Calculated properties

We ran r2SCAN+rVV10 on an unsupported 5-cation-layer HfO2 (101) slab cleaved from the tetragonal P42/nmc phase (indexed using lattice parameters 3.6, 3.6 and 5.2 Å, applied biaxial strain of +1.5%, nothing adsorbed) (remark: not checked against measurements) and found that its tension-positive in-plane stress of the strain-matched bulk in the direction of the 7.24 Å cell edge is 4.57 GPa, its in-plane stress perpendicular to the 7.24 Å cell edge in the bulk crystal at the same strain (tensile positive) is 2.21 GPa and its magnitude of the in-plane shear component of the bulk stress tensor at the same strain (x along the 7.24 Å cell vector) is 0.01 GPa.